r2SCAN run on Fe2P-type Pt₂Ge (P6̄2m), DFT-r2SCAN optimised crystal structure finished: Fermi velocity averaged over the Fermi surface = 7.70 ×10⁵ m/s
PBEsol on HSE06 geometries run on wurtzite GaN (P63mc), Fe on Ga's site, charge 0, spin 5/2, about C3v symmetry, nucleus: Ga with 4 N at 1.94 to 1.95 Å, 3.19 Å from the atom with the most spin, mean of 6 alike (remark: the sign means little, as η is near 1) finished: ⁶⁹Ga quadrupole coupling constant = -2.17 MHz
PBE0-D3(BJ) on r2SCAN+rVV10 geometries run on P-doped silica glass (PSG, atomic P/Si = 1/8, Si₃₂P₄O₇₄ supercell), one N2 molecule, most favorable site in one cell, center to nearest glass atom 3.13 Å before insertion, shortest contact after insertion 3.08 Å for N–O (remark: not checked against measurements; the glass is a bond-switching model) finished: insertion energy (from the gas phase, negative when bound) = -0.26 eV
LDA run on layered hexagonal Al₀.₆₇Sc₀.₃₃N doped with 16.7 cat% In, held flat, fully relaxed, single Al₂₄Sc₁₆In₈N₄₈ SQS (remark: not checked against measurements) finished: energy difference from the wurtzite phase, E − E_wurtzite = 86.2 meV per formula unit